Computed values

We ran rev-vdW-DF2 on WS2 (2H, freestanding monolayer, 2% biaxial tension) with Mo in place of one W atom (remark: a lower bound, as the guest's own compounds aren't counted; not checked against measurements) and found that its E_f (q = 0, W-rich, μ_Mo = μ(bcc Mo)) is -0.21 eV and its E_f (q = 0, S-rich, μ_Mo = μ(bcc Mo)) is -2.66 eV.
When O_Se + O_Se (top–bottom nearest neighbors) in MoSe2 (2H, free-standing monolayer) is calculated with r²SCAN+rVV10 (remark: not checked against measurements), the formation energy of the neutral defect relative to gas-phase O2 and solid Se is -3.30 eV.
When Mn interstitial impurity inside a free-standing trigonal-prismatic (2H) MoTe2 monolayer is calculated with r²SCAN+rVV10 (remark: not checked against measurements), the formation energy in the 0 charge state from α-Mn is 0.88 eV.
We ran rev-vdW-DF2 on Zr adatom on free-standing monolayer h-BN (remark: not checked against measurements) and found that its formation energy of the neutral defect relative to hcp Zr is 5.23 eV.
When two Cl-for-S substitutions on adjacent sites of one S plane in free-standing 2H-phase monolayer MoS2 is calculated with HSE06 (remark: not checked against measurements), the formation energy in the neutral charge state with gas-phase Cl2 and α-S as references is 2.27 eV.